RPBE//rev-vdW-DF2 run on reaction Ru(CH2CHCHCH2)(PhEt)* → Ru(CH2CHCHCH)(PhEt)* + H* on Ru(0001) precovered with 0.6 PhEt per nm², 1.59 nm² cell, PhEt: ethylbenzene (remark: the reactant is unbound in this method, so this means little) finished: energy barrier for the surface reaction from the adsorbed initial state = 0.34 eV
HSE06-D3(BJ)//r2SCAN+rVV10 run on amorphous Si₃N₄ surface with 4.3 NH₂ nm⁻² and 4.3 NH nm⁻², H2O adsorbed on a full inhibitor layer of acetic acid (bound by AcOH + NH2* → C2H3O2* + NH3; 4.3 per nm²), 1.16 nm² cell (remark: r2SCAN+rVV10 missed its lab check on layers' densities and losses; one patch of a glass that a learned potential made; the slab has a lower form) finished: molecular adsorption energy (negative if bound) = -0.57 eV